DFT results

| Crystal | Case | Theory | Remark | Ta 4f7/2 core-level binding energy relative to EF (calibrated against one experimental peak) [eV] | Ta 4f7/2 CLS relative to the substrate component [eV] | Initial-state contribution to the Ta 4f7/2 core-level shift relative to the substrate peak [eV] | ΔBE_final(Ta 4f7/2) vs. substrate peak [eV] |
|---|---|---|---|---|---|---|---|
| clean Ta(110) | surface Ta atom (bonded to 10 Ta, and to S of the adsorbate; level with the adsorbate-free surface's top heavy atom; one of 3 alike) beside reacted H2S (split into S (on Ta) and 2 × H (on Ta)), areal coverage of 0.81 per square nanometer | r2SCAN ΔSCF on r2SCAN+rVV10 geometries | other products may be lower | 21.96 | 0.39 | 0.43 | -0.04 |